r²SCAN+rVV10 predicts that Sn₄Se₇S in Cm (remark: doubtful) has an average electron effective mass of 0.31 m_0.

SevenNet-0 (machine-learned potential) predicts that LiLaS₂ in P-3m1 has a frequency of the lowest Γ-point optical mode (negative values denote imaginary frequencies) of -139.0 cm-1.

HSE06 hybrid DFT predicts that LiVN₂ in I-42d has a calculated lowest direct bandgap of 2.735 eV, a direction-averaged hole mass mh (harmonic mean) of 1.306 m_0, a Voigt–Reuss–Hill shear modulus of 54.85 GPa, an E_VRH of 137.8 GPa, a single-crystal elastic constant C11 of 151.4 GPa and a single-crystal elastic constant C12 of 40.73 GPa.

HSE06+D3(BJ) gives IrRh₂P₃I₅Cl in Cm a mean atomic volume of 23.6 Å³/atom.

r2SCAN meta-GGA predicts that LaCuAgGe₂ in I-4m2 has a resistivity ρ at 300 K of 18.0 μΩ-cm.

DFT (PBEsol) predicts that TiNb₂CN₂ in I4/mmm has a single-crystal elastic constant C33 of 519.6 GPa, a single-crystal elastic constant C44 of 125.4 GPa, a Drude plasma energy ħω_p averaged over directions of 7.480 eV, a Drude ħω_p (ab-plane component) of 8.869 eV, a bare c-axis plasma frequency ωp,c of 3.241 eV and a direction-averaged ρλ of 7.262 10⁻¹⁶ Ω m².

DFT (PBEsol) predicts that Nb₃Co in Pm-3n has a bulk modulus of 208 GPa.

r2SCAN meta-GGA predicts that HfO2 in P42/nmc (+2.4% biaxial strain in the (100) plane) has a total energy per atom referenced to zero strain of 10.52 meV/atom and a half-trace of the in-plane stress tensor (compression negative) of 5.868 GPa.

DFT (PBEsol) gives HfSnO₄ in Cmmm a frequency of the lowest Γ-point optical mode (negative values denote imaginary frequencies) of 119.2 cm-1, an orientation-averaged phonon thermal conductivity at 300 K of 30.20 W/(m·K) and a κl,avg (300 K, no isotope scattering) of 30.75 W/(m·K).

r2SCAN meta-GGA gives Ti2CSi in P63/mmc a mean atomic volume of 12.9 Å³/atom.

BEEF-vdW predicts that Pb3MgPtTe5 in R3m has an E_f of -0.36 eV/atom.

DFT (PBEsol) gives Sn₃Pb₂Si₃ in Amm2 an electronic density of states near the Fermi level (within about 0.2 eV) of 0.157 states/eV per atom.